Simulation summary

compound	system	functional	remark	result
a-SiO2 (4.1 OH/nm²)	reaction O-H* + Hf(MeCp)2Me2 → O-Hf(MeCp)2Me* + CH4 (Hf(MeCp)2Me2 = dimethylbis(methylcyclopentadienyl)hafnium) at a full inhibitor layer of (dimethylamino)trimethylsilane (bound by SiMe3(NMe2) + H* → SiC3H9* + C2H7N; 2.8 per nm²), 1.45 nm² cell, gas at 10 Pa	transition-state theory on r²SCAN+rVV10	not checked against measurements; from a constrained structure, not a true saddle; one patch of a glass that a learned potential made; the slab has a lower form; with estimated vibrations	Arrhenius activation energy of the reaction from the adsorbed state at 250 °C 2.29 eV; base-10 logarithm of the Arrhenius A factor for reaction from the adsorbed precursor state in s⁻¹ at 250 °C 12.2; common logarithm of the forward reaction rate coefficient (per second, from the adsorbed state) at 250 °C -9.9; log10 of the reaction probability per surface collision at 250 °C -23.3
H_i in a-InGaZnO4 (quench rate 270 K/ps)	168-atom sample no. 5, Fermi level at the conduction band minimum, against ½H2	HSE06 (relaxed in HSE06)	a learned potential made the glass; not checked against measurements	formation energy of the energetically most favourable site, charge +1 -0.96 eV; formation energy at the most stable site in charge state -1 (hydride only at charge -1) 0.21 eV
a-HfO2 (6.7 OH/nm²)	F atom (bonded to Mo; one of 5 alike) of intact adsorbed MoF6, coverage 0.84 per nm²	r²SCAN on r²SCAN+rVV10 geometries	one small patch, and a learned potential made the glass; partly dissociated, with a bond stretched by over 18%; a bond of the surface opens	atoms-in-molecules (AIM) charge on F in the ground state -0.61 e; final-state partial charge on F from Bader analysis, including the charge of the core hole 0.04 e; increase in the adsorbate's Bader electron population with the core hole (an overestimate of the charge transfer) 0.23; difference between the highest and lowest initial-state F 1s shifts of like atoms 0.61 eV